Calculated properties

compound, space group, system, theory, result
MgCd4SSe4, Imm2, -, HSE06, computed bandgap 1.9 eV
CuBS2, I-42d, "+3% biaxial strain in the (110) plane, other dimensions held", MS-PBEl, strain-induced change in total energy 19.50 meV/atom; mean in-plane normal stress in the tension-positive convention 7.478 GPa